Simulation summary

- amorphous InGaZnO4 of low density (5.53 g/cm³), O atom (bonded to 3 Ga; 2.17 Å from the defect) at an O vacancy (charge +2; the missing O was bonded to 1 In, 1 Ga and 1 Zn; nearest metals Ga at 2.0 Å, Zn at 2.1 Å, In at 2.3 Å, Ga at 2.6 Å and Ga at 3.3 Å): HSE06 on r²SCAN geometries (remark: such values missed their lab check; a learned potential made the glass; includes a lasting rearrangement of the glass) nuclear quadrupole coupling constant C_Q of ¹⁷O 6.25 MHz